Relaxed structures from a DFT study of an O vacancy near the interface of amorphous La2O3 on amorphous SiO2

They can include metastable forms and reference structures, such as a clean host or a free molecule. Learned potentials proposed many of the starting structures, and made any amorphous part.

A periodic cell (La72O247Si70), relaxed in HSE06:
389
Lattice="11 11 0 -11 11 0 0 0 26.0342" pbc="T T T"
La -6.08 10.453 0.019
Si 1.345 3.893 0.079
La 4.896 10.463 0.084
Si 1.361 14.848 0.077
O -5.318 8.118 0.248
O 5.649 8.124 0.248
O 0.942 8.213 0.268
O 0.959 19.154 0.322
O -3.597 10.774 0.541
La 1.323 11.824 0.48
La -9.668 11.857 0.46
O 7.401 10.837 0.588
La -2.276 3.034 0.826
O 2.72 3.355 0.833
O -1.045 11.407 0.828
O 9.961 11.429 0.849
La -2.283 13.974 0.779
O 0.117 3.243 0.907
La -0.651 6.493 0.937
O 0.101 14.217 0.87
O 2.72 14.326 0.866
La -0.692 17.43 0.902
O -7.955 10.471 1.045
O 3 10.379 1.096
La 2.82 7.212 1.387
La 2.787 17.968 1.385
O 6.134 14.315 1.56
O -5.004 14.39 1.574
O -2.17 4.999 2.245
O -2.184 15.904 2.197
O 5.377 10.635 2.429
O -5.602 10.651 2.407
La 7.258 9.045 2.495
La -3.76 9.051 2.505
O -1.588 19.101 2.509
O 0.964 6.242 2.581
O -1.474 8.365 2.598
O 0.899 17.095 2.587
La -4.521 5.361 2.806
O -2.496 13.014 2.846
La -4.485 16.432 2.788
O 4.162 5.889 2.891
O -9.711 11.777 2.91
O 1.258 11.878 2.924
O 8.616 13.082 2.916
O 4.104 16.695 2.936
La 2.766 4.065 3.255
O -8.219 8.28 3.345
La -0.959 11.006 3.293
La 10.078 11.104 3.319
O 2.727 8.377 3.424
La -7.811 10.533 3.388
La 6.351 12.587 3.439
La -4.753 12.684 3.364
La 2.735 14.819 3.358
La 3.162 10.677 3.483
O -4.652 7.521 3.999
O 4.053 13.165 4.048
O 6.4 7.562 4.052
O -7.205 13.276 4.194
La -1.389 14.875 4.214
La 0.074 18.484 4.233
La -1.371 3.944 4.288
La 0.21 7.617 4.274
O 7.923 10.294 4.345
O -3.093 10.23 4.411
O -4.117 15.137 4.518
O -4.05 4.125 4.563
O 1.034 3.835 4.756
O 0.98 14.639 4.875
O 0.111 20.689 4.924
La -7.042 7.121 4.958
La 4.026 7.245 4.971
O 0.279 9.856 4.985
O -0.916 12.647 5.006
O -0.712 1.694 5.052
La 1.546 1.668 5.5
O 3.61 5.033 5.569
O -4.701 12.555 5.629
O 3.57 15.895 5.609
O -1.069 16.753 5.619
O -0.968 5.834 5.686
La 1.193 12.48 5.765
O 6.389 12.493 5.758
O -8.026 10.646 5.906
O 3.027 10.706 5.957
O 1.813 7.411 6.137
La -3.664 8.488 6.067
La 7.4 8.548 6.098
O 1.741 18.332 6.065
La 5.387 14.535 6.229
La -5.685 14.568 6.201
La -2.632 11.99 6.361
La 8.538 11.974 6.408
La 1.475 5.155 6.758
La 1.448 16.089 6.776
O -5.817 8.147 6.853
O 5.257 8.222 6.863
La 1.258 20.491 6.978
La 1.324 9.478 7.141
O 1.646 2.715 7.571
O -2.235 3.05 7.565
O -3.73 10.324 7.569
O 7.404 10.332 7.613
La 4.863 10.616 7.631
O -2.298 14.049 7.567
La -6.215 10.483 7.693
O -0.508 11.168 7.734
O 1.485 13.724 7.705
O -2.315 7.916 7.819
O 10.535 11.13 7.838
La -2.208 16.564 7.787
O -2.231 18.864 7.835
La -2.118 5.625 7.888
O -4.717 4.949 8.042
O -4.726 15.931 8.051
O -5.947 12.977 8.25
O 5.029 13.047 8.286
O -0.022 5.036 8.588
O -8.251 9.915 8.645
O -0.09 16.171 8.59
O 2.839 10.215 8.672
O 2.959 5.286 8.832
O 2.908 16.337 8.834
La -0.344 2.584 8.985
La -6.162 6.739 9.043
La 4.847 6.765 9.069
La -1.896 9.886 9.087
La -0.449 13.723 9.12
La 9.261 9.757 9.178
La -7.8 13.828 9.336
La -3.986 13.922 9.259
La 7.067 13.936 9.254
La 3.151 13.868 9.378
O -5.841 9.115 9.796
O 5.149 9.1 9.823
O -2.175 12.33 10.031
O 8.903 12.372 10.046
O -2.519 4.581 10.131
O -2.451 15.498 10.137
La 1.278 5.825 10.443
La 1.166 17 10.433
O 0.073 19.497 10.523
O 1.166 3.481 10.654
O 1.124 14.597 10.709
La -8.15 9.745 10.86
La 2.961 9.864 10.852
O -8.308 12.127 10.899
O 2.696 12.21 10.99
O 6.149 6.549 11.108
O -4.9 6.584 11.125
O 3.229 7.154 11.077
O 3.175 18.217 11.089
O -2.469 9.802 11.438
O 8.48 9.817 11.422
O -6.829 14.755 11.489
O 4.16 14.796 11.505
O -4.475 13.351 11.568
O 6.522 13.391 11.555
La -4.627 8.835 11.676
La 6.391 8.827 11.69
La -2.965 5.356 12.115
La -2.961 16.319 12.119
La -2.455 12.144 12.225
La 8.548 12.16 12.213
O -6.155 10.48 12.448
O 4.907 10.53 12.434
Si -5.62 14.13 12.39
Si 5.381 14.166 12.388
La 2.014 2.498 12.529
La 1.986 13.583 12.579
O -0.348 17.222 12.646
La -0.72 19.726 12.636
O -0.356 6.279 12.657
La 4.274 6.059 12.758
La -0.796 8.739 12.779
La 4.254 17.079 12.758
O 0.026 1.446 13.017
O 1.497 9.639 13.039
O 0.009 12.436 13.033
O 1.91 5.014 13.108
O -9.45 9.679 13.057
O -2.156 3.374 13.239
O -5.002 15.402 13.161
O 5.996 15.439 13.162
O 1.948 16.049 13.17
O -2.162 14.345 13.266
O -2.826 7.62 13.404
O -6.399 13.046 13.369
O 4.613 13.085 13.382
O -2.809 18.575 13.355
Si -6.267 11.444 13.708
Si 4.74 11.482 13.699
Si 0.572 5.604 13.802
Si 0.577 16.601 13.821
O -5.329 7.695 13.881
O 5.693 7.664 13.873
O -1.503 10.674 14.043
O 9.505 10.685 13.996
Si -0.4 0.77 14.437
O 3.298 11.193 14.395
Si -8.957 10.174 14.496
Si 2.038 10.159 14.455
O -7.676 11.185 14.474
Si -0.396 11.765 14.458
Si -3.902 7.742 14.621
Si 7.137 7.726 14.586
O -4.913 11.323 14.63
Si -1.535 3.488 14.711
O -0.237 4.485 14.669
O 6.055 11.341 14.662
Si -1.523 14.473 14.731
O -0.212 15.45 14.666
O 0.993 6.799 14.881
O 0.956 17.802 14.906
O 0.872 11.041 15.204
O -10.133 11.068 15.208
O -1.05 2.037 15.281
O 2.556 8.865 15.305
O -1.039 13.024 15.313
O 3.55 6.312 15.399
O -8.49 8.868 15.354
O -3.686 9.134 15.439
O 7.339 9.141 15.37
O 3.529 17.327 15.414
O -2.7 4.101 15.686
O -3.602 6.576 15.713
Si 2.265 7.338 15.709
O -2.672 15.106 15.707
O -3.559 17.585 15.707
Si 2.232 18.336 15.738
Si -4.311 10.529 15.917
Si 6.705 10.512 15.901
O 5.656 15.734 16.192
O -5.311 15.751 16.199
Si -3.748 5.121 16.373
Si -3.717 16.139 16.383
Si 4.271 5.401 16.594
Si 4.244 16.392 16.593
O -3.195 11.414 16.693
O 7.823 11.403 16.663
O 5.498 10.212 16.932
O -5.553 10.278 16.922
O 3.161 4.283 16.972
O 3.122 15.281 16.957
O 2.113 7.331 17.321
O 2.094 18.306 17.353
O 1 2.87 17.724
O 4.503 6.42 17.829
O 0.982 13.867 17.753
O 4.486 17.39 17.843
O -3.382 5.149 17.965
Si 8.306 12.146 18.008
Si -2.713 12.16 18.038
O -3.357 16.171 17.977
O -1.087 1.329 18.099
O -1.105 12.33 18.146
Si 2.408 3.511 18.177
O -3.415 13.609 18.194
O 7.593 13.587 18.189
Si 2.394 14.518 18.183
Si 3.348 7.426 18.38
Si 3.342 18.407 18.398
O -7.077 8.887 18.513
O 3.921 8.906 18.529
Si -5.815 9.872 18.453
Si 5.203 9.865 18.47
O -7.581 13.343 18.632
O 3.423 13.363 18.631
Si -0.224 2.541 18.739
Si -0.231 13.539 18.782
O -1.206 3.826 18.884
Si -2.826 3.936 18.884
O -1.215 14.823 18.942
Si -2.833 14.95 18.904
O -4.47 9.154 19.047
O 6.516 9.141 19.122
O -6.177 11.198 19.306
O 4.848 11.222 19.275
O 7.878 11.325 19.315
O 1.985 4.511 19.388
O -3.164 11.358 19.353
O 1.984 15.524 19.392
O 2.865 6.923 19.807
Si -7.238 12.292 19.806
Si 3.783 12.303 19.792
O 2.883 17.919 19.839
Si -3.391 9.915 19.994
Si 7.62 9.923 20.024
O 0.371 2.163 20.205
O -1.934 9.229 20.199
O 0.389 13.166 20.24
O 9.056 9.206 20.253
O -8.576 11.533 20.296
O 2.448 11.533 20.274
O -3.311 4.063 20.419
O -3.357 15.071 20.427
Si 2.523 5.525 20.52
Si 2.514 16.522 20.544
O -6.603 13.17 21.013
O 4.419 13.168 21.005
O 3.866 4.83 21.076
Si -9.906 12.014 21.098
Si 1.13 12.001 21.101
O 3.832 15.808 21.128
O 0.339 8.207 21.156
O 0.07 10.798 21.18
O 0.346 19.22 21.204
O 0.037 21.811 21.2
Si -0.73 9.409 21.292
Si -0.737 20.409 21.338
O -4.156 10.109 21.393
O 6.886 10.214 21.423
O 1.507 5.943 21.718
O 1.482 16.937 21.73
Si -6.604 14.538 21.865
Si 4.42 14.522 21.882
Si -3.514 3.825 21.998
Si -3.548 14.839 22.008
Si 1.357 7.503 22.205
O 2.874 8.123 22.189
Si 1.348 18.488 22.247
O 2.873 19.089 22.233
O 5.906 14.878 22.345
O -5.126 14.862 22.378
O 1.682 12.527 22.531
O -9.382 12.568 22.526
O -2.984 13.401 22.525
O 8.027 13.374 22.505
O -1.454 9.391 22.722
O -2.824 4.999 22.845
O -2.882 16.043 22.833
O -1.445 20.379 22.775
Si -4.677 10.074 22.884
Si 6.318 10.135 22.896
O 4.761 9.731 23.03
O -6.23 9.679 23.089
O 3.562 14.284 23.235
O -7.515 14.354 23.19
Si -7.124 8.365 23.448
Si 3.878 8.417 23.402
O -4.598 11.535 23.567
O 6.386 11.579 23.617
O 0.839 7.803 23.7
O -3.814 9.013 23.736
O 0.837 18.768 23.749
O -6.1 7.182 23.816
O 4.913 7.245 23.776
O 7.164 9.06 23.75
Si -8.554 13.209 23.77
Si 2.496 13.15 23.794
Si -2.23 8.697 23.927
Si -3.451 12.656 23.901
Si 7.568 12.68 23.909
O -1.981 7.127 24.015
Si -2.262 19.72 23.972
O -2.051 18.143 24.091
Si -2.675 5.684 24.302
Si -2.744 16.688 24.308
O -2.196 11.877 24.584
O 8.809 11.885 24.596
O 1.353 3 24.686
O 0.957 10.371 24.716
O 1.395 13.946 24.693
O -7.954 8.681 24.812
O 3.041 8.723 24.767
O -10.044 10.326 24.772
O -7.638 12.347 24.777
O 3.391 12.292 24.829
Si 1.339 8.856 24.892
O 6.998 13.74 24.949
O -4.12 5.989 25.003
O -4.057 13.671 24.968
O -4.2 16.953 25.013
Si 1.345 19.813 24.952
Si -5.476 6.84 25.302
Si 5.466 6.863 25.279
O -1.785 9.319 25.343
O -1.854 15.889 25.338
O -1.788 4.927 25.368
O 9.177 9.342 25.389
La -6.166 14.569 25.706
La 4.878 14.5 25.762
Si -2.157 10.823 25.869
Si 8.835 10.859 25.899
O 1.355 16.421 25.938
O 1.33 5.469 25.974
O 4.439 5.834 25.96
O 4.558 16.772 26.025

A periodic cell (La72O247Si70, charge -1, net moment 1 μB), relaxed in HSE06:
389
Lattice="11 11 0 -11 11 0 0 0 26.0342" pbc="T T T"
Si 1.351 3.886 0.083
La -6.137 10.447 0.066
La 4.896 10.437 0.098
Si 1.345 14.871 0.078
O -5.327 8.11 0.248
O 5.679 8.103 0.257
O 0.959 8.188 0.322
O 0.961 19.166 0.323
La -9.694 11.867 0.476
La 1.317 11.853 0.484
O -3.614 10.807 0.553
O 7.393 10.812 0.592
La -2.287 3.018 0.814
O -1.049 11.402 0.826
O 9.954 11.412 0.843
La -2.308 13.999 0.779
O 0.103 3.238 0.878
O 2.712 3.337 0.85
O 0.092 14.237 0.876
O 2.706 14.34 0.857
La -0.696 17.456 0.92
La -0.678 6.476 0.97
O -8.012 10.467 1.085
O 3.011 10.465 1.097
La 2.797 7.043 1.418
La 2.787 17.977 1.395
O -4.907 14.305 1.547
O 6.106 14.289 1.55
O -2.198 4.963 2.243
O -2.213 15.955 2.194
La -3.776 9.002 2.429
O -5.645 10.585 2.407
O 5.383 10.575 2.444
La 7.242 8.99 2.5
O -1.519 19.219 2.547
O 0.903 6.179 2.626
O -1.523 8.269 2.577
O 0.884 17.11 2.592
La -4.531 5.329 2.796
O -2.425 13.041 2.833
La -4.523 16.331 2.827
O 4.11 5.726 2.918
O -9.729 11.883 2.926
O 1.265 11.882 2.928
O 8.594 13.046 2.869
O 4.096 16.691 2.919
La 2.732 3.847 3.338
La -0.96 11.025 3.292
La 10.046 11.052 3.308
O -8.246 8.276 3.367
O 2.778 8.314 3.393
La -4.675 12.543 3.406
La 6.346 12.543 3.432
La 2.741 14.792 3.356
La -7.883 10.586 3.452
La 3.138 10.622 3.483
O -4.644 7.499 3.966
O 6.379 7.493 4.031
O -6.968 13.202 4.08
O 4.077 13.168 4.053
La -1.364 14.883 4.202
La 0.154 18.541 4.228
La -1.423 3.895 4.312
La 0.143 7.567 4.304
O -3.138 10.287 4.289
O 7.912 10.247 4.357
O -4.045 4.091 4.552
O -4.037 15.082 4.569
O 0.992 3.647 4.856
La -7.016 7.115 4.946
O 0.265 9.816 4.945
O 1 14.612 4.873
O 0.321 20.792 4.876
La 3.983 7.145 4.969
O -0.915 12.641 5.016
O -0.885 1.629 5.06
O 3.568 4.907 5.584
O 3.584 15.884 5.594
O -0.988 16.756 5.612
La 1.261 1.511 5.734
O -0.937 5.752 5.689
O -4.682 12.46 5.707
O 6.352 12.461 5.748
La 1.195 12.458 5.798
O 2.983 10.701 5.944
La -3.663 8.567 5.986
O -8.011 10.69 5.963
O 1.794 7.353 6.106
La 7.339 8.535 6.092
O 1.784 18.317 6.07
La -5.669 14.49 6.188
La 5.377 14.516 6.208
La -2.568 12.013 6.44
La 8.464 11.975 6.5
La 1.435 5.099 6.76
O -5.805 8.177 6.812
O 5.192 8.185 6.844
La 1.441 16.077 6.761
La 1.318 20.422 7.033
La 1.273 9.428 7.14
O -2.281 3.099 7.538
O -2.096 8.006 7.512
O -3.714 10.312 7.594
O 7.331 10.289 7.629
La 4.81 10.595 7.627
O -2.286 14.078 7.554
O 1.494 2.712 7.696
La -6.181 10.528 7.668
O 10.559 11.013 7.703
O -0.499 11.134 7.689
O 1.467 13.734 7.72
La -2.2 16.566 7.75
O -2.245 18.862 7.779
La -2.126 5.723 7.91
O -4.726 15.938 8.035
O -4.711 4.979 8.069
O -5.987 13.003 8.261
O 4.995 13.057 8.254
O -0.045 5.131 8.614
O 2.795 10.195 8.65
O -0.09 16.19 8.579
O -8.215 9.937 8.676
O 2.938 5.3 8.842
O 2.9 16.351 8.825
La -6.178 6.754 9.037
La -0.461 2.787 9.144
La 4.829 6.756 9.057
La 9.26 9.73 9.145
La -1.883 9.814 9.075
La -0.455 13.773 9.162
La 7.019 13.964 9.232
La -3.997 13.95 9.252
La -7.845 13.855 9.362
La 3.14 13.895 9.381
O -5.809 9.106 9.792
O 5.118 9.101 9.8
O 8.853 12.323 9.976
O -2.194 12.369 9.98
O -2.39 4.412 10.129
O -2.433 15.509 10.119
La 1.153 17.041 10.426
La 1.265 5.918 10.46
O -0.038 19.416 10.461
O 1.162 3.556 10.716
O 1.123 14.632 10.722
La 2.914 9.88 10.842
La -8.014 9.789 10.883
O -8.276 12.169 10.951
O 2.684 12.23 10.978
O -4.964 6.51 11.115
O 6.148 6.556 11.095
O 3.227 7.177 11.094
O 3.158 18.247 11.077
O 8.462 9.819 11.397
O -2.48 9.919 11.445
O 6.5 13.379 11.534
O -6.834 14.788 11.508
O 4.155 14.795 11.512
La -4.528 8.775 11.63
O -4.459 13.426 11.556
La 6.365 8.838 11.659
La -2.923 5.397 12.034
La -2.963 16.331 12.101
La -2.452 12.16 12.191
La 8.523 12.162 12.164
O -6.031 10.512 12.408
O 4.906 10.542 12.431
Si -5.613 14.17 12.394
Si 5.386 14.172 12.389
La 2.027 2.536 12.572
La 1.993 13.598 12.585
La -0.74 19.723 12.598
O -0.294 6.289 12.67
La -0.806 8.741 12.686
La 4.268 17.08 12.738
O -0.34 17.233 12.653
La 4.268 6.082 12.774
O 0.014 1.456 12.956
O 1.51 9.64 13.041
O -9.448 9.653 13.005
O 0.012 12.463 13.021
O -2.153 3.389 13.206
O 1.956 5.025 13.186
O -5.004 15.439 13.18
O 6.014 15.44 13.152
O 1.954 16.053 13.188
O -2.155 14.381 13.254
O -2.811 18.585 13.347
O -2.806 7.617 13.414
O -6.366 13.064 13.367
O 4.617 13.092 13.388
Si -6.22 11.457 13.673
Si 4.74 11.487 13.699
Si 0.597 5.614 13.838
Si 0.583 16.61 13.829
O -5.312 7.7 13.86
O 5.691 7.693 13.869
O -1.499 10.681 14.016
O 9.501 10.692 13.954
Si -0.403 0.781 14.377
Si -8.951 10.172 14.433
O -7.659 11.168 14.378
O 3.303 11.194 14.403
Si -0.402 11.774 14.436
Si 2.033 10.169 14.457
Si -3.892 7.743 14.615
Si 7.137 7.74 14.576
O -4.909 11.344 14.649
Si -1.541 3.494 14.68
O -0.237 4.483 14.667
O 6.058 11.345 14.665
Si -1.524 14.487 14.721
O -0.211 15.463 14.679
O 0.991 6.79 14.943
O 0.96 17.81 14.916
O -10.117 11.09 15.133
O -1.05 2.036 15.24
O 0.872 11.067 15.192
O -8.487 8.885 15.322
O 2.534 8.884 15.334
O -1.052 13.031 15.296
O 3.563 6.351 15.432
O -3.687 9.134 15.439
O 7.348 9.147 15.375
O 3.541 17.348 15.414
O -2.701 4.097 15.671
O -3.607 6.582 15.718
Si 2.263 7.358 15.744
O -2.676 15.111 15.703
O -3.565 17.593 15.695
Si 2.242 18.356 15.726
Si -4.304 10.53 15.917
Si 6.703 10.515 15.901
O 5.658 15.737 16.195
O -5.314 15.764 16.213
Si -3.743 5.121 16.361
Si -3.716 16.148 16.374
Si 4.274 5.421 16.614
Si 4.251 16.409 16.59
O -3.185 11.406 16.699
O 7.819 11.395 16.68
O 5.488 10.212 16.927
O -5.546 10.277 16.924
O 3.157 4.305 16.982
O 3.126 15.301 16.957
O 2.107 18.345 17.342
O 2.122 7.348 17.359
O 1.004 2.882 17.735
O 0.997 13.87 17.743
O 4.49 17.404 17.844
O 4.508 6.42 17.865
O -3.374 5.148 17.957
Si 8.31 12.149 18.014
Si -2.699 12.163 18.032
O -3.348 16.18 17.969
O -1.082 1.336 18.097
O -1.09 12.334 18.131
Si 2.408 3.531 18.188
O -3.401 13.612 18.185
O 7.595 13.59 18.185
Si 2.403 14.528 18.178
Si 3.357 7.432 18.415
Si 3.347 18.425 18.394
O -7.064 8.9 18.533
Si -5.802 9.883 18.457
Si 5.21 9.876 18.469
O 3.935 8.911 18.563
O -7.574 13.367 18.64
O 3.435 13.374 18.624
Si -0.221 2.545 18.746
Si -0.22 13.543 18.765
O -1.207 3.827 18.899
Si -2.827 3.938 18.883
O -1.198 14.831 18.916
Si -2.817 14.956 18.887
O -4.458 9.169 19.058
O 6.536 9.159 19.105
O -6.162 11.218 19.298
O 4.858 11.235 19.272
O 7.891 11.345 19.337
O 1.98 4.528 19.4
O -3.137 11.367 19.357
O 1.987 15.526 19.393
O 2.872 6.931 19.842
Si -7.224 12.307 19.804
Si 3.79 12.316 19.788
O 2.868 17.932 19.828
Si -3.381 9.931 20.006
Si 7.625 9.934 20.027
O 0.377 2.165 20.212
O -1.933 9.232 20.227
O 0.39 13.17 20.227
O 9.062 9.219 20.256
O -8.561 11.543 20.289
O 2.456 11.548 20.276
O -3.322 4.061 20.417
O -3.329 15.076 20.414
Si 2.516 5.531 20.545
Si 2.519 16.533 20.537
O -6.588 13.174 21.015
O 4.423 13.185 21.001
O 3.849 4.824 21.105
Si -9.888 12.018 21.099
Si 1.131 12.011 21.096
O 3.851 15.832 21.107
O 0.331 8.208 21.203
O 0.08 10.802 21.178
O 0.338 19.216 21.209
O 0.06 21.81 21.197
Si -0.728 9.42 21.319
Si -0.73 20.418 21.34
O -4.153 10.142 21.397
O 6.868 10.2 21.418
O 1.494 5.942 21.741
O 1.492 16.941 21.73
Si -6.586 14.538 21.876
Si 4.418 14.542 21.873
Si -3.518 3.822 21.998
Si -3.524 14.833 21.992
Si 1.346 7.496 22.25
O 2.864 8.112 22.228
Si 1.348 18.491 22.25
O 2.868 19.102 22.228
O -5.101 14.88 22.35
O 5.903 14.884 22.352
O 1.665 12.545 22.528
O -9.356 12.569 22.526
O -2.976 13.382 22.495
O 8.019 13.367 22.502
O -2.82 4.994 22.84
O -1.449 9.426 22.751
O -2.838 16.018 22.825
O -1.442 20.411 22.776
Si -4.687 10.095 22.885
Si 6.311 10.12 22.897
O -6.24 9.694 23.068
O 4.759 9.709 23.051
O -7.467 14.327 23.215
O 3.535 14.32 23.21
Si -7.128 8.384 23.442
Si 3.873 8.399 23.437
O -4.61 11.554 23.57
O 6.379 11.567 23.61
O 0.841 7.784 23.75
O -3.826 9.027 23.729
O 7.169 9.046 23.739
O -6.109 7.198 23.809
O 4.901 7.219 23.804
Si -8.533 13.198 23.782
Si 2.48 13.184 23.785
O 0.843 18.773 23.752
Si -2.244 8.711 23.934
Si -3.447 12.663 23.885
Si 7.558 12.669 23.905
O -1.996 7.139 23.987
O -2.023 18.143 24.034
Si -2.254 19.718 23.958
Si -2.679 5.694 24.292
Si -2.707 16.689 24.29
O -2.204 11.873 24.579
O 8.794 11.868 24.597
O 1.376 3.008 24.68
O 1.378 13.981 24.683
O -7.954 8.704 24.809
O 3.049 8.713 24.806
O -10.053 10.335 24.765
O 0.955 10.347 24.757
O -7.639 12.325 24.799
O 3.383 12.329 24.81
Si 1.345 8.836 24.947
O -4.037 13.71 24.926
O 6.987 13.731 24.94
O -4.128 5.997 24.985
O -4.16 16.965 24.988
Si 1.343 19.826 24.953
Si -5.487 6.838 25.292
Si 5.497 6.841 25.292
O -1.814 15.914 25.335
O -1.797 4.941 25.363
O -1.824 9.316 25.365
O 9.171 9.321 25.387
La -6.147 14.516 25.749
La 4.859 14.486 25.753
Si -2.174 10.835 25.876
Si 8.824 10.839 25.901
O 1.343 16.446 25.95
O 1.347 5.462 25.988
O 4.504 5.788 25.992
O 4.546 16.767 26.006
